We ran TASK on r²SCAN geometries on SnO2:I (P42/mnm, 2.08% of the O sublattice, [I] = 1.1×10²¹ cm⁻³) (periodic array of neutral dopants, at the undoped r2SCAN lattice, site symmetry m, no spin-orbit coupling) (remark: the same calculation in HSE06 missed its lab check; another form is close in energy, and other methods may prefer it) and found that its calculated doping-induced change in the separation of the host-like conduction and valence band edges is 0.123 eV.
When Li-doped CdTe (F-43m, 2.3×10²⁰ cm⁻³, 1.56% of Cd sites substituted) (periodic array of neutral dopants, at the undoped r2SCAN+rVV10 lattice, no spin-orbit coupling) is calculated with TASK on r²SCAN geometries (remark: the same calculation in HSE06 missed its lab check), the calculated doping-induced change in the separation of the host-like conduction and valence band edges is 0.026 eV.
When S-doped 3C-SiC (F-43m, 7.6×10²⁰ cm⁻³, 1.56% of Si sites substituted) (periodic array of neutral dopants, at the undoped r2SCAN lattice, site symmetry -43m, no spin-orbit coupling) is calculated with r2SCAN meta-GGA (remark: the same calculation in HSE06 missed its lab check; another form is close in energy, and other methods may prefer it), the calculated doping-induced change in the separation of the host-like conduction and valence band edges is -0.070 eV.
When Zn2SnO4 (P4122) with Hf on 25% of the Sn sites (3.1×10²¹ cm⁻³) (periodic array of neutral dopants, at the undoped r2SCAN lattice, no spin-orbit coupling) is calculated with LAK on r²SCAN geometries (remark: the same calculation in HSE06 missed its lab check), the calculated doping-induced change in the separation of the host-like conduction and valence band edges is 0.300 eV.
We ran LAK on r²SCAN geometries on GaSb (F-43m) with 6.25% of the Sb atoms replaced by S (1.1×10²¹ cm⁻³) (periodic array of neutral dopants, at the undoped r2SCAN+rVV10 lattice, no spin-orbit coupling) (remark: the same calculation in HSE06 missed its lab check) and found that its calculated doping-induced change in the separation of the host-like conduction and valence band edges is -0.330 eV.
We ran r2SCAN meta-GGA on AlSb (F-43m) with 6.25% of the Al atoms replaced by C (1.1×10²¹ cm⁻³) (periodic array of neutral dopants, at the undoped r2SCAN+rVV10 lattice, no spin-orbit coupling) (remark: not checked against measurements) and found that its calculated doping-induced change in the separation of the host-like conduction and valence band edges is -0.015 eV.
We ran LAK on r²SCAN geometries on BP (F-43m) with 6.25% of the B atoms replaced by C (2.7×10²¹ cm⁻³) (periodic array of neutral dopants, at the undoped r2SCAN lattice, no spin-orbit coupling) (remark: the same calculation in HSE06 missed its lab check) and found that its calculated doping-induced change in the separation of the host-like conduction and valence band edges is -0.086 eV.
When Se-doped AlAs (F-43m, 3.4×10²⁰ cm⁻³, 1.56% of As sites substituted) (periodic array of neutral dopants, at the undoped r2SCAN lattice, no spin-orbit coupling) is calculated with HSE06 on r²SCAN geometries (remark: this method missed its lab check), the calculated doping-induced change in the separation of the host-like conduction and valence band edges is -0.020 eV.
When BP (F-43m) with Be on 3.12% of the B sites (1.3×10²¹ cm⁻³) (periodic array of neutral dopants, at the undoped r2SCAN lattice, no spin-orbit coupling) is calculated with HSE06 on r²SCAN geometries (remark: this method missed its lab check), the calculated doping-induced change in the separation of the host-like conduction and valence band edges is -0.110 eV.
We ran r2SCAN meta-GGA on bulk ZnO (P63mc) in which thallium occupies 6.25% of the zinc positions (impurity density 2.6×10²¹ cm⁻³) (periodic array of neutral dopants, at the undoped r2SCAN lattice, no spin-orbit coupling) (remark: the same calculation in HSE06 missed its lab check) and found that its calculated doping-induced change in the separation of the host-like conduction and valence band edges is -0.691 eV.
We ran HSE06 on r²SCAN geometries on Sn-doped BAs (F-43m, 5.7×10²⁰ cm⁻³, 1.56% of B sites substituted) (periodic array of neutral dopants, at the undoped r2SCAN lattice, no spin-orbit coupling) (remark: this method missed its lab check) and found that its calculated doping-induced change in the separation of the host-like conduction and valence band edges is -0.076 eV.
When Ca-doped GaAs (F-43m, 3.4×10²⁰ cm⁻³, 1.56% of Ga sites substituted) (periodic array of neutral dopants, at the undoped r2SCAN lattice, no spin-orbit coupling) is calculated with LAK on r²SCAN geometries (remark: the same calculation in HSE06 missed its lab check), the calculated doping-induced change in the separation of the host-like conduction and valence band edges is -0.027 eV.
We ran HSE06 on r²SCAN geometries on GaAlAs2:Se (P-4m2, [Se] = 6.8×10²⁰ cm⁻³, 3.12% of As sites) (ordered alloy, periodic array of neutral dopants, at the undoped r2SCAN lattice, no spin-orbit coupling) (remark: this method missed its lab check) and found that its calculated doping-induced change in the separation of the host-like conduction and valence band edges is -0.020 eV.
When BAs (F-43m) with Se on 6.25% of the As sites (2.3×10²¹ cm⁻³) (periodic array of neutral dopants, at the undoped r2SCAN lattice, no spin-orbit coupling) is calculated with r2SCAN meta-GGA (remark: the same calculation in HSE06 missed its lab check), the calculated doping-induced change in the separation of the host-like conduction and valence band edges is -0.016 eV.
We ran TASK on r²SCAN+rVV10 geometries on hexagonal WS2 (2H, P63/mmc) with 6.25% Te occupancy of the S site (2.3×10²¹ Te atoms/cm³) (bulk layered crystal, periodic array of neutral dopants, at the undoped r2SCAN+rVV10 lattice, no spin-orbit coupling) (remark: the same calculation in HSE06 missed its lab check; other states lie between the host-like edges) and found that its calculated doping-induced change in the separation of the host-like conduction and valence band edges is -0.129 eV.
We ran TASK on r²SCAN geometries on monoclinic β-Ga2O3 (C2/m) with 1.67% of the Ga atoms replaced by La (6.3×10²⁰ cm⁻³) (periodic array of neutral dopants, site beside 6 O, at the undoped r2SCAN lattice, no spin-orbit coupling) (remark: the same calculation in HSE06 missed its lab check; other states lie between the host-like edges) and found that its calculated doping-induced change in the separation of the host-like conduction and valence band edges is 0.065 eV.
When Fd-3m diamond containing 1.4×10²¹ cm⁻³ of substitutional Te (0.781% of all C sites) (periodic array of neutral dopants, at the undoped r2SCAN lattice, site symmetry 3m, no spin-orbit coupling) is calculated with HSE06 on r²SCAN geometries (remark: not checked against measurements; another form is close in energy, and other methods may prefer it; other states lie between the host-like edges), the calculated doping-induced change in the separation of the host-like conduction and valence band edges is -0.101 eV and the calculated E_LUMO − E_HOMO of the doped cell over the sampled k-points is 0.944 eV.
When MgZnO2 (Pmc2₁) with 3.12% W on the Mg site, 6.6×10²⁰ W atoms/cm³ (ordered alloy, periodic array of neutral dopants, at the undoped r2SCAN lattice, site symmetry m, no spin-orbit coupling) is calculated with r2SCAN meta-GGA (remark: the same calculation in HSE06 missed its lab check; another form is close in energy, and other methods may prefer it), the calculated doping-induced change in the separation of the host-like conduction and valence band edges is 0.130 eV.
We ran TASK on r²SCAN geometries on yttrium-doped In2O3 (Ia-3) containing 4.8×10²⁰ cm⁻³ of substitutional Y_In (1.56% of that sublattice) (periodic array of neutral dopants, site beside 6 O, at the undoped r2SCAN lattice, site symmetry 2, no spin-orbit coupling) (remark: the same calculation in HSE06 missed its lab check; another form is close in energy, and other methods may prefer it) and found that its calculated doping-induced change in the separation of the host-like conduction and valence band edges is 0.056 eV.
We ran r2SCAN meta-GGA on Mg-doped InAlP2 (P-4m2, 1.4×10²¹ cm⁻³, 12.5% of Al sites substituted) (ordered alloy, periodic array of neutral dopants, at the undoped r2SCAN lattice, no spin-orbit coupling) (remark: the same calculation in HSE06 missed its lab check) and found that its calculated doping-induced change in the separation of the host-like conduction and valence band edges is 0.018 eV.
We ran TASK on r²SCAN geometries on SiGe (F-43m) with Be on 1.56% of the Si sites (3.7×10²⁰ cm⁻³) (ordered alloy, periodic array of neutral dopants, at the undoped r2SCAN lattice, no spin-orbit coupling) (remark: the same calculation in HSE06 missed its lab check) and found that its calculated doping-induced change in the separation of the host-like conduction and valence band edges is -0.076 eV.
When 4H-SiC (P63mc) with Ti on 2.78% of the C sites (1.3×10²¹ cm⁻³) (periodic array of neutral dopants, site beside 4 Si (quasi-cubic), at the undoped r2SCAN lattice, site symmetry m, no spin-orbit coupling) is calculated with HSE06 on r²SCAN geometries (remark: this method missed its lab check; other states lie between the host-like edges), the calculated doping-induced change in the separation of the host-like conduction and valence band edges is 0.146 eV.
We ran HSE06 on r²SCAN geometries on C-doped GaAlAs2 (P-4m2, 1.4×10²¹ cm⁻³, 6.25% of As sites substituted) (ordered alloy, periodic array of neutral dopants, at the undoped r2SCAN lattice, no spin-orbit coupling) (remark: this method missed its lab check) and found that its calculated doping-induced change in the separation of the host-like conduction and valence band edges is -0.094 eV.
We ran HSE06 on r²SCAN geometries on C_N-doped cubic BN (F-43m) at 1.56% N-site occupancy (1.3×10^21 cm^-3) (periodic array of neutral dopants, at the undoped r2SCAN lattice, site symmetry 3m, no spin-orbit coupling) (remark: not checked against measurements; another form is close in energy, and other methods may prefer it; other states lie between the host-like edges) and found that its calculated doping-induced change in the separation of the host-like conduction and valence band edges is -0.042 eV and its calculated E_LUMO − E_HOMO of the doped cell over the sampled k-points is 0.858 eV.